Simulation summary

With r2SCAN meta-GGA, we obtain for Ru at the Ir/TaN coincidence phase boundary, (111) plane of Ir against the Ta-terminated (0001) plane of WC-type TaN (interfacial solute density of one atom per 1.02 nm², 16:13 surface cells in coincidence at 13.9°, TaN side strained by 2.7% and 2.7%) (remark: not checked against measurements; an idealized interface, with no sites tried inside the TaN; the host has moments that may be an artifact; the conductor would break within itself first) a surface segregation energy, substitutional solute in bulk Ir to the Ir fracture surface, negative if bound of -0.10 eV.
With r2SCAN meta-GGA, we obtain for Cu at the Ir(111)/TiN(001) coincidence interface (interfacial solute density of one atom per 1.02 nm², 16:11 surface cells in coincidence at 4.3°, TiN side strained by 3.6% and 0.3%) (remark: not checked against measurements; an idealized interface, with no sites tried inside the TiN; may not be fully relaxed) a surface segregation energy, substitutional solute in bulk Ir to the Ir fracture surface, negative if bound of -0.39 eV.
With r2SCAN meta-GGA, we obtain for Si at the Ir(111)/Ti(0001) coincidence interface (interfacial solute density of one atom per 1.02 nm², 16:13 surface cells in coincidence at 13.9°, titanium layer strained by 2.7% and 2.7%) (remark: not checked against measurements; an idealized interface, with no sites tried inside the Ti; the interface's composition is only metastable; a lower structure may exist; the conductor would break within itself first) a surface segregation energy of the solute at the Ti fracture surface relative to a substitutional site in bulk Ir (negative = favorable) of 0.10 eV.
With r2SCAN meta-GGA, we obtain for the Ag atom at the coherent Ir/Ru interface with Ir(111) ∥ Ru(0001) (interfacial solute density of one atom per 0.77 nm², 1:1 surface cells in coincidence at 0°, ruthenium layer strained by 0.5% and 0.5%) (remark: not checked against measurements; an idealized interface, with no sites tried inside the Ru; the conductor would break within itself first) a surface segregation energy of the solute at the Ru fracture surface relative to a substitutional site in bulk Ir (negative = favorable) of -1.42 eV.